DFT results

ScNbRh2Bi2 (space group Pmn21) / r2SCAN shifted to the HSE06 gap / calculated onset above band gap 0.59 eV / onset of direct absorption at 10 per μm 1.81 eV / direct absorption at 589 nm 34 per μm / efficiency of an ideal solar cell 0.5 μm thick by direct absorption 17.4 %
NiGa3 (space group Cmcm) / r2SCAN / electrons per atom (filled shells, Ni 3d) 8.9 / band centre from the Fermi level (filled shells, Ni 3d) -2.45 eV / electrons per atom (filled shells, Ga 4s) 1.1 / band centre from the Fermi level (filled shells, Ga 4s) -6.34 eV / electrons per atom (filled shells, Ga 4p) 2.1 / band centre from the Fermi level (filled shells, Ga 4p) -4.38 eV
Be2NaK3H8 (space group P-3m1) / r2SCAN shifted to the HSE06 gap / refractive index at 589 nm (across c) 1.65 / refractive index at 589 nm (along c) 1.64
CoTl2Br2F2 (space group C2/m) / r2SCAN+U+rVV10 / hole density of states mass 1.8 m_e / effective density of valence states at 300 K 5.9e+19 per cm³ / distance to the next valence band of its spin 0.10 eV
Pd3RhSb2 (space group Ibam) / r2SCAN / interband ε2 (3 eV) 11 / interband ε2 (5 eV) 6.7
SnSr3S4 (space group Pmmm) / r2SCAN / r2SCAN gap without the coupling 1.64 eV
Bi2AuSr2 (space group C2/m) / r2SCAN+rVV10 / calculated band gap with spin-orbit coupling 0.00 eV
Nb6Mo5Ga (space group Immm) / r2SCAN / resistivity times mean free path along worst axis 14.7 ×10⁻¹⁶ Ω m²
Ir2Tm5 (space group C2/c) / r2SCAN / electrons per atom (filled shells, Tm 5d) 2.0 / band centre from the Fermi level (filled shells, Tm 5d) -2.19 eV / electrons per atom (filled shells, Ir 5d) 8.1 / band centre from the Fermi level (filled shells, Ir 5d) -3.02 eV
IrMgAgF6 (space group P-31c) / r2SCAN shifted to the HSE06 gap / refractive index at long wavelengths 1.60 / electronic permittivity 2.56 / refractive index at 589 nm 1.62 / birefringence at long wavelengths 0.021 / birefringence at 589 nm 0.020 / Abbe number 41
Ga2InMg4 (space group R-3m) / r2SCAN / interband ε2 (3 eV) 11 / interband ε2 (5 eV) 1.6
AlSc4C2S (space group P-6m2) / r2SCAN / formation energy -1.02 eV per atom